Computed values

HSE06 predicts that SrGaB2O6 (R-3) (+0.5% biaxial strain in the (0001) plane) has an atomic volume of 11 Å³ per atom.